compound & symmetry & case & lab value & method & remark & result \\
\hline
Ba2FeTaO6 & P4/mmm & - & - & PET-OMat-S (machine-learned potential) & - & shear modulus (Hill average) 91.61 GPa; Young's modulus (Hill average) 226.3 GPa; elastic constant C11 290.9 GPa; elastic constant C12 91.03 GPa; elastic constant C13 86.73 GPa; elastic constant C33 194.4 GPa \\
Al3P2Sb & P3m1 & same cell size and shape as Ga3P2Sb & - & DFT (PBE) & - & shear modulus (Hill average) 38.82 GPa; Young's modulus (Hill average) 97.63 GPa; elastic constant C11 124.3 GPa; elastic constant C12 39.73 GPa; elastic constant C13 34.17 GPa \\
CoPtFe2 & Pmmm & - & - & SevenNet-0 (machine-learned potential) & - & shear modulus (Hill average) 51.44 GPa; Young's modulus (Hill average) 138.2 GPa; Poisson's ratio (Hill average) 0.344; longitudinal speed of sound in a polycrystal 4.182 km/s; transverse speed of sound in a polycrystal 2.041 km/s; elastic Debye temperature 295.8 K \\
FePd3PtNi3 & P-4m2 & - & - & PET-OMat-S (machine-learned potential) & - & shear modulus (Hill average) 66.55 GPa; Young's modulus (Hill average) 177.6 GPa; elastic constant C11 232.4 GPa; elastic constant C12 159.8 GPa; elastic constant C13 147.0 GPa; elastic constant C33 234.2 GPa \\
Be3CS & P3m1 & - & - & PBE+D3(BJ) & - & shear modulus (Hill average) 32.86 GPa; Young's modulus (Hill average) 84.25 GPa; elastic constant C11 288.2 GPa; elastic constant C12 94.20 GPa; elastic constant C13 -12.41 GPa \\
TaNb2CN2 & C2 & - & - & PET-MAD-S 1.6 (machine-learned potential) & - & shear modulus (Hill average) 197.6 GPa; Young's modulus (Hill average) 475.2 GPa; Poisson's ratio (Hill average) 0.202; longitudinal speed of sound in a polycrystal 7.220 km/s; transverse speed of sound in a polycrystal 4.411 km/s; elastic Debye temperature 650.4 K \\
wurtzite HgS & P63mc & - & - & DFT (PBEsol) & doubtful & shear modulus (Hill average) 12.60 GPa; Young's modulus (Hill average) 35.33 GPa; elastic constant C11 77.34 GPa; elastic constant C12 55.32 GPa; elastic constant C13 45.84 GPa; elastic constant C33 88.52 GPa \\
Pt2GeSi & P21/m & - & - & PET-OMat-S (machine-learned potential) & - & shear modulus (Hill average) 50.46 GPa; Young's modulus (Hill average) 136.4 GPa \\
Ga4P2AsSb & I-4 & - & - & PET-MAD-S 1.6+D3(BJ) (machine-learned potential) & - & shear modulus (Hill average) 42.49 GPa; Young's modulus (Hill average) 105.6 GPa; elastic constant C11 106.9 GPa; elastic constant C12 48.86 GPa; elastic constant C13 49.21 GPa; elastic constant C33 106.1 GPa \\
Si5Ge7P16 & P1 & - & - & PET-OMAD-S (machine-learned potential) & - & shear modulus (Hill average) 28.32 GPa; Young's modulus (Hill average) 71.49 GPa; Poisson's ratio (Hill average) 0.262; longitudinal speed of sound in a polycrystal 5.087 km/s; transverse speed of sound in a polycrystal 2.888 km/s; elastic Debye temperature 352.2 K \\
alpha-Zr & P63/mmc & - & shear modulus 36 GPa (polycrystal, 298 K, arc-melted sponge Zr, dynamic), Young's modulus 96 GPa (hcp), C11 143.5 GPa (hexagonal, single crystal, 298 K), C12 73.04 GPa (α (hcp), single crystal, 298 K, adiabatic), C13 65.3 GPa (single crystal, 298 K), C33 164.8 GPa (hcp, single crystal, 298 K) & PET-OMat-S (machine-learned potential) & - & shear modulus (Hill average) 28.43 GPa; Young's modulus (Hill average) 77.08 GPa; elastic constant C11 121.9 GPa; elastic constant C12 76.35 GPa; elastic constant C13 61.84 GPa; elastic constant C33 157.7 GPa \\
CdZn3SSe3 & R3m & - & - & PET-OMAD-S (machine-learned potential) & - & shear modulus (Hill average) 24.67 GPa; Young's modulus (Hill average) 65.37 GPa; elastic constant C11 101.4 GPa; elastic constant C12 44.68 GPa; elastic constant C13 40.20 GPa; elastic constant C33 106.8 GPa \\
rock-salt InN & Fm-3m & - & - & r2SCAN meta-GGA & - & shear modulus (Hill average) 106.5 GPa; Young's modulus (Hill average) 268.2 GPa; elastic constant C11 289.2 GPa; elastic constant C12 134.0 GPa; elastic constant C44 131.6 GPa \\
Ca6As2Cl3Br3 & P4mm & - & - & PET-OMAD-S (machine-learned potential) & - & shear modulus (Hill average) 25.45 GPa; Young's modulus (Hill average) 62.74 GPa; energy relative to the P-4m2 order 0.215 meV/atom \\
V & Im-3m & - & shear modulus 46.7 GPa (A2), Young's modulus 128 GPa (293 K), C11 228 GPa (cubic, single crystal, 293 K), C12 118.7 GPa (cubic, single crystal, 300 K), C44 43.2 GPa (bcc, 298 K), Poisson's ratio 0.35 (bcc) & MACE-MPA-0 (machine-learned potential) & - & shear modulus (Hill average) 20.28 GPa; Young's modulus (Hill average) 58.70 GPa; elastic constant C11 270.5 GPa; elastic constant C12 142.4 GPa; elastic constant C44 6.93 GPa; Poisson's ratio (Hill average) 0.447 \\
Pt2Y & Fd-3m & - & - & PET-OMat-S (machine-learned potential) & - & shear modulus (Hill average) 66.79 GPa; Young's modulus (Hill average) 175.2 GPa; elastic constant C11 223.5 GPa; elastic constant C12 121.0 GPa; elastic constant C44 79.76 GPa; Poisson's ratio (Hill average) 0.312 \\
SnGe2SiO8 & Pmmm & - & - & MACE-MPA-0+D3(BJ) (machine-learned potential) & - & shear modulus (Hill average) 126.0 GPa; Young's modulus (Hill average) 317.2 GPa \\
cubic perovskite RbCdCl3 & - & same cell size and shape as CsCdCl3 & - & PET-OMAD-S (machine-learned potential) & - & shear modulus (Hill average) 14.17 GPa; Young's modulus (Hill average) 36.76 GPa; elastic constant C11 58.38 GPa; elastic constant C12 16.23 GPa; elastic constant C44 10.80 GPa; Poisson's ratio (Hill average) 0.298 \\
HfMoCN & R3m & - & - & PET-MAD-S 1.6 (machine-learned potential) & - & shear modulus (Hill average) 121.8 GPa; Young's modulus (Hill average) 317.1 GPa; elastic constant C11 423.7 GPa; elastic constant C12 189.2 GPa; elastic constant C13 190.1 GPa; elastic constant C33 413.0 GPa \\
zinc-blende SiGe & F-43m & - & - & r2SCAN meta-GGA & - & shear modulus (Hill average) 63.02 GPa; Young's modulus (Hill average) 152.0 GPa; energy relative to the P-6m2 structure -0.13 meV/atom; Poisson's ratio (Hill average) 0.206; Vickers hardness (empirical estimate) 9.516 GPa \\
Ge2SeTe & P3m1 & - & - & PET-OMat-S (machine-learned potential) & - & shear modulus (Hill average) 20.16 GPa; Young's modulus (Hill average) 50.23 GPa; elastic constant C11 75.86 GPa; elastic constant C12 22.87 GPa; elastic constant C13 22.04 GPa; elastic constant C33 34.06 GPa \\
Te & P3121 & - & shear modulus 15.5 GPa (trigonal, polycrystal, 293 K), Young's modulus 41 GPa, C11 34.4 GPa (single crystal), C12 8.6 GPa (trigonal, adiabatic), C13 25.7 GPa (trigonal, single crystal, 298 K) & RPBE & - & shear modulus (Hill average) 11.38 GPa; Young's modulus (Hill average) 28.57 GPa; elastic constant C11 26.05 GPa; elastic constant C12 8.79 GPa; elastic constant C13 18.16 GPa \\
CsLiTa2O6 & P4/mmm & - & - & SevenNet-l3i5 (machine-learned potential) & - & shear modulus (Hill average) 96.94 GPa; Young's modulus (Hill average) 247.1 GPa; Poisson's ratio (Hill average) 0.275; longitudinal speed of sound in a polycrystal 6.464 km/s; transverse speed of sound in a polycrystal 3.603 km/s; elastic Debye temperature 504.2 K \\
NbV3O8 & Immm & - & - & PET-OMat-S (machine-learned potential) & - & shear modulus (Hill average) 98.50 GPa; Young's modulus (Hill average) 256.0 GPa \\
Ag2Nb8O21 & C2/m & - & - & SevenNet-l3i5 (machine-learned potential) & - & shear modulus (Hill average) 54.77 GPa; Young's modulus (Hill average) 150.3 GPa; Poisson's ratio (Hill average) 0.372; longitudinal speed of sound in a polycrystal 6.784 km/s; transverse speed of sound in a polycrystal 3.066 km/s; elastic Debye temperature 450.8 K \\
RuCo2NiSi8 & Cm & - & - & SevenNet-0 (machine-learned potential) & doubtful: it relaxed to a cell whose proportions differ from the given one's by over 8% & shear modulus (Hill average) 19.05 GPa; Young's modulus (Hill average) 54.83 GPa; Poisson's ratio (Hill average) 0.439; longitudinal speed of sound in a polycrystal 5.797 km/s; transverse speed of sound in a polycrystal 1.915 km/s; elastic Debye temperature 273.3 K \\
Co5AgNi4 & P3m1 & - & - & EAM (force field) & - & shear modulus (Hill average) 56.95 GPa; Young's modulus (Hill average) 152.2 GPa; elastic constant C11 242.8 GPa; elastic constant C12 132.9 GPa; elastic constant C13 93.91 GPa; elastic constant C33 267.1 GPa \\
MgCa2Zn2O5 & R3m & - & - & MACE-MPA-0 (machine-learned potential) & - & shear modulus (Hill average) 19.85 GPa; Young's modulus (Hill average) 55.48 GPa; elastic constant C11 134.5 GPa; elastic constant C12 70.32 GPa; elastic constant C13 57.69 GPa; elastic constant C33 169.8 GPa \\
TiSiC2 & P3m1 & - & - & DFT (PBE) & - & shear modulus (Hill average) 76.04 GPa; Young's modulus (Hill average) 200.0 GPa; elastic constant C11 331.9 GPa; elastic constant C12 106.1 GPa; elastic constant C13 97.63 GPa \\
CaFeO2 & P4/mmm & - & - & CHGNet 0.3.0 (machine-learned potential) & - & shear modulus (Hill average) 36.28 GPa; Young's modulus (Hill average) 94.99 GPa; elastic constant C11 191.7 GPa; elastic constant C12 89.57 GPa; elastic constant C13 29.98 GPa; elastic constant C33 113.5 GPa \\
MgCdTi4O8 & F-43m & - & - & MACE-MPA-0 (machine-learned potential) & - & shear modulus (Hill average) 35.41 GPa; Young's modulus (Hill average) 98.81 GPa; elastic constant C11 197.6 GPa; elastic constant C12 136.6 GPa; elastic constant C44 39.14 GPa; Poisson's ratio (Hill average) 0.395 \\
BaCaSn2O6 & P4/mmm & - & - & SevenNet-l3i5 (machine-learned potential) & - & shear modulus (Hill average) 81.02 GPa; Young's modulus (Hill average) 204.5 GPa; elastic constant C11 269.6 GPa; elastic constant C12 86.27 GPa; elastic constant C13 76.28 GPa; elastic constant C33 272.6 GPa \\